Simulation summary

CuAgAuGa [#216] was studied in r2SCAN, where its absorption of a small sphere in water (400 to 700 nm) equals 25 μm²/μm³ and its absorption of a small sphere in water (700 to 1350 nm) equals 1.0 μm²/μm³.
Within r2SCAN, FrKH4 [#1] is found to have a r2SCAN gap without the coupling of 3.21 eV.
Within r2SCAN, BaSi6 [#63] is found to have a states at the Fermi level of 0.34 per eV per atom.
Within r2SCAN, NaCa2HgF8 [Pmmm] is found to have a net magnetic moment of 0.0 μB/atom.
C17H17ClN2O3 [P-1] was studied in r2SCAN+rVV10, where its distance to the next valence band equals 0.01 eV.
Within r2SCAN, Fe4Ni15Ir [P4/mmm] is found to have an electrons per atom (filled shells, Fe 3d) of 6.6, a band centre from the Fermi level (filled shells, Fe 3d) of -3.81 eV, an electrons per atom (filled shells, Ni 3d) of 8.8, a band centre from the Fermi level (filled shells, Ni 3d) of -2.50 eV, an electrons per atom (filled shells, Ir 5d) of 8.1 and a band centre from the Fermi level (filled shells, Ir 5d) of -3.57 eV.
Pd15AlSn4 [#123] was studied in r2SCAN, where its mean Bader charge (Pd) equals -0.35 e, its mean Bader charge (Al) equals 1.71 e and its mean Bader charge (Sn) equals 0.87 e.
titanium sesquisulfate [#2] was studied in r2SCAN+U, where its electrons per atom (filled shells, Ti 3d) equals 2.1, its band centre from the valence band top (filled shells, Ti 3d) equals -3.53 eV, its electrons per atom (filled shells, S 3p) equals 1.2, its band centre from the valence band top (filled shells, S 3p) equals -8.62 eV, its electrons per atom (filled shells, O 2p) equals 4.9 and its band centre from the valence band top (filled shells, O 2p) equals -5.29 eV.
MgFeRh2 [#123] was studied in r2SCAN, where its formation energy equals -0.4 eV/atom.
Within r2SCAN+U shifted to the HSE06 gap, Sr2TiVO6 [C2/m] is found to have a refractive index at 589 nm (perpendicular to the ab plane) of 2.47, a refractive index at 589 nm (along b) of 2.51 and a refractive index at 589 nm (along a) of 2.69.
Within HSE06, barium monoxide [#223] is found to have a computed band gap of 2.1 eV. Experimentally, BaO (phase not stated) has a band gap of 3.98 eV (2 K, direct, at X).
Rb2NiMnSe4 [Fddd] was studied in r2SCAN+rVV10, where its mean Bader charge (Rb) equals 0.81 e, its mean Bader charge (Ni) equals 0.49 e, its mean Bader charge (Mn) equals 1.03 e and its mean Bader charge (Se) equals -0.79 e.
TlCd2NpO6 [#146] was studied in r2SCAN, where its electron density of states mass equals 39 m_e, its effective density of conduction states at 300 K equals 6e+21 per cm³, its distance to the next conduction band equals 0.69 eV, its hole mass equals 4.5 m_e, its hole density of states mass equals 12 m_e and its effective density of valence states at 300 K equals 1e+21 per cm³.
Within r2SCAN, Ca8Pd2Ag [Cm] is found to have a formation energy of -0.3 eV/atom.
Y3Zr2NbN6 [C2/m] was studied in r2SCAN, where its absorption of a small sphere in water (400 to 700 nm) equals 42 μm²/μm³ and its absorption of a small sphere in water (700 to 1350 nm) equals 5.0 μm²/μm³.
Within r2SCAN+rVV10, La6SbAs3Te2 [#12] is found to have a resistivity times mean free path along worst axis of 30.1 ×10⁻¹⁶ Ω m².
Na2UTaO6 [#99] was studied in r2SCAN+U, where its electrons per atom (filled shells, O 2p) equals 4.8 and its band centre from the valence band top (filled shells, O 2p) equals -3.07 eV.
MgCuAu2 [#123] was studied in r2SCAN, where its states at the Fermi level per eV per atom of its element (Cu 3d) equals 0.11 and its states at the Fermi level per eV per atom of its element (Au 5d) equals 0.074.
TlSmGeBr6 [#149] was studied in r2SCAN+rVV10, where its nearest neighbours (Ge–Br) equals 2.80 Å, its nearest neighbours (Sm–Br) equals 2.85 Å and its nearest neighbours (Tl–Br) equals 3.26 Å.
Within r2SCAN, Y3Cr8Al28 [#12] is found to have a largest spin moment within a sphere of 2.75 μB.
Within r2SCAN+rVV10, Rb3LaCe2Se6 [C2/m] is found to have an energy above hull of 0.0 meV/atom, a cohesive energy of 4.68 eV/atom and a density of 4.80 g/cm³.
FeIrBr6 [#163] was studied in r2SCAN+U+rVV10, where its mean Bader charge (Fe) equals 1.45 e, its mean Bader charge (Ir) equals 0.70 e and its mean Bader charge (Br) equals -0.36 e.
Tl4AgNp3O12 [#229] was studied in r2SCAN+U, where its electrons per atom (filled shells, Np 6d) equals 1.7, its band centre from the Fermi level (filled shells, Np 6d) equals -3.87 eV, its electrons per atom (filled shells, Np 5f) equals 3.6, its band centre from the Fermi level (filled shells, Np 5f) equals -1.74 eV, its electrons per atom (filled shells, O 2p) equals 4.5 and its band centre from the Fermi level (filled shells, O 2p) equals -2.42 eV.
Ta2Ru5SnB2 [#127] was studied in r2SCAN, where its electrons per atom (filled shells, Sn 5p) equals 2.6, its band centre from the Fermi level (filled shells, Sn 5p) equals -4.43 eV, its electrons per atom (filled shells, B 2p) equals 2.4 and its band centre from the Fermi level (filled shells, B 2p) equals -4.68 eV.